Computed values

Task: estimate the r²SCAN+rVV10 result for Sc<sub>4</sub>Zr<sub>5</sub>S<sub>9</sub> (space group P-6m2).
Answer: ρ<sub>calc</sub> 4.84 g/cm^3, E<sub>compound</sub> − E<sub>competing</sub> phases 19 meV per atom and electronic density of states at the Fermi level N(E<sub>F</sub>) 0.24 per eV per atom

Task: estimate the r2SCAN meta-GGA result for MnSb<sub>2</sub> (manganese diantimonide) (space group Pa-3).
Answer: ρ<sub>calc</sub> 6.80 g/cm^3, E<sub>compound</sub> − E<sub>competing</sub> phases 75 meV per atom, cohesive energy 2.84 eV/atom and electronic density of states at the Fermi level N(E<sub>F</sub>) 0.29 per eV per atom

Task: estimate the r2SCAN meta-GGA result for MgSiP<sub>2</sub> (magnesium silicon phosphide) (space group P4<sub>1</sub>2<sub>1</sub>2).
Answer: ρ<sub>calc</sub> 2.20 g/cm^3, E<sub>compound</sub> − E<sub>competing</sub> phases 71 meV per atom and cohesive energy 3.75 eV/atom
In the lab, MgSiP2 (chalcopyrite, I-42d) shows a density of 2.29 g/cm³ (from lattice constants).

Q: What does r2SCAN meta-GGA give for Re<sub>3</sub>Tc<sub>5</sub>OsGe (space group Pmn2<sub>1</sub>)?
A: The ρ<sub>calc</sub> is 15.23 g/cm^3, the E<sub>compound</sub> − E<sub>competing</sub> phases is 17 meV per atom, the cohesive energy is 6.64 eV/atom and the electronic density of states at the Fermi level N(E<sub>F</sub>) is 0.67 per eV per atom.

Task: estimate the r²SCAN+rVV10 result for Zn<sub>2</sub>OTe (space group P1).
Answer: ρ<sub>calc</sub> 5.59 g/cm^3, E<sub>compound</sub> − E<sub>competing</sub> phases 147 meV per atom, cohesive energy 3.13 eV/atom and electronic density of states at the Fermi level N(E<sub>F</sub>) 0.17 per eV per atom

Task: estimate the r²SCAN+rVV10 result for 1T-niobium ditelluride.
Answer: ρ<sub>calc</sub> 7.09 g/cm^3, E<sub>compound</sub> − E<sub>competing</sub> phases 33 meV per atom, cohesive energy 4.44 eV/atom and electronic density of states at the Fermi level N(E<sub>F</sub>) 0.57 per eV per atom
Experiment gives NbTe2 (C2/m) a density of 7.6 g/cm³.

Q: What does r²SCAN+rVV10 give for InGeSb (space group C2/m)?
A: The ρ<sub>calc</sub> is 5.65 g/cm^3, the E<sub>compound</sub> − E<sub>competing</sub> phases is 136 meV per atom, the cohesive energy is 3.17 eV/atom and the electronic density of states at the Fermi level N(E<sub>F</sub>) is 0.07 per eV per atom.

Q: What does r2SCAN meta-GGA give for ZrFe2Cu (space group R3m)?
A: The ρ<sub>calc</sub> is 7.81 g/cm^3, the E<sub>compound</sub> − E<sub>competing</sub> phases is 24 meV per atom, the cohesive energy is 4.87 eV/atom and the electronic density of states at the Fermi level N(E<sub>F</sub>) is 0.55 per eV per atom.

Task: estimate the r2SCAN meta-GGA result for CrIrSi<sub>2</sub> (space group Pmn2<sub>1</sub>).
Answer: ρ<sub>calc</sub> 9.06 g/cm^3, E<sub>compound</sub> − E<sub>competing</sub> phases 109 meV per atom and cohesive energy 5.42 eV/atom

Task: estimate the r2SCAN meta-GGA result for Mg<sub>2</sub>TaO<sub>4</sub> (space group P1).
Answer: ρ<sub>calc</sub> 6.18 g/cm^3, E<sub>compound</sub> − E<sub>competing</sub> phases 83 meV per atom and cohesive energy 6.16 eV/atom

Task: estimate the r2SCAN meta-GGA result for Cr<sub>2</sub>OsC (space group R-3m).
Answer: ρ<sub>calc</sub> 11.69 g/cm^3, E<sub>compound</sub> − E<sub>competing</sub> phases 75 meV per atom, cohesive energy 5.61 eV/atom and electronic density of states at the Fermi level N(E<sub>F</sub>) 0.70 per eV per atom

Q: What does r²SCAN+rVV10 give for Mg<sub>2</sub>MoSe<sub>3</sub> (space group P-1)?
A: The ρ<sub>calc</sub> is 5.07 g/cm^3, the E<sub>compound</sub> − E<sub>competing</sub> phases is 60 meV per atom and the cohesive energy is 4.07 eV/atom.

Q: What does r2SCAN meta-GGA give for Y<sub>2</sub>Zn<sub>2</sub>TaN<sub>5</sub> (space group Pm)?
A: The ρ<sub>calc</sub> is 7.01 g/cm^3, the E<sub>compound</sub> − E<sub>competing</sub> phases is 52 meV per atom and the cohesive energy is 5.45 eV/atom.

Q: What does r²SCAN+U give for VO2 (space group Pbca)?
A: The ρ<sub>calc</sub> is 4.47 g/cm^3 and the E<sub>compound</sub> − E<sub>competing</sub> phases is 6 meV per atom.
Experiment gives VO2 (monoclinic, P21/c) a density of 4.65 g/cm³ (X-ray density).

Q: What does r²SCAN+rVV10 give for AuSbF<sub>2</sub> (space group Cmcm)?
A: The ρ<sub>calc</sub> is 7.52 g/cm^3, the E<sub>compound</sub> − E<sub>competing</sub> phases is 242 meV per atom and the cohesive energy is 3.53 eV/atom.

Q: What does r2SCAN meta-GGA give for YIn<sub>3</sub>N<sub>4</sub> (space group P2/m)?
A: The ρ<sub>calc</sub> is 6.58 g/cm^3, the E<sub>compound</sub> − E<sub>competing</sub> phases is 204 meV per atom, the cohesive energy is 4.17 eV/atom and the electronic density of states at the Fermi level N(E<sub>F</sub>) is 0.01 per eV per atom.